## GaSnBrCl4 (space group C2/m)
r2SCAN+rVV10 results
linear pressure coefficient of Eg: -23.1 meV/GPa
calculated hydrostatic deformation potential of the gap (dE_g/dlnV): 0.27 eV
calculated volume deformation potential of the minimum direct band gap: 0.11 eV
inverse volume compressibility: 11.8 GPa

## Sr3In2As4 (space group Pnnm)
r2SCAN+rVV10 results
linear pressure coefficient of Eg: 32.1 meV/GPa
calculated hydrostatic deformation potential of the gap (dE_g/dlnV): -1.37 eV
calculated volume deformation potential of the minimum direct band gap: -1.37 eV
inverse volume compressibility: 42.6 GPa

## orthorhombic Na2CuP (space group No. 63)
DFT (r2SCAN) results
linear pressure coefficient of Eg: -18.5 meV/GPa
calculated hydrostatic deformation potential of the gap (dE_g/dlnV): 0.69 eV
calculated volume deformation potential of the minimum direct band gap: 0.10 eV
inverse volume compressibility: 37.4 GPa

## MgFeRhO4 (space group P4122)
r2SCAN+U results
linear pressure coefficient of Eg: 4.3 meV/GPa
calculated hydrostatic deformation potential of the gap (dE_g/dlnV): -0.83 eV
calculated volume deformation potential of the minimum direct band gap: -0.83 eV
logarithmic volume derivative of the magnetic moment: 0.06
inverse volume compressibility: 194 GPa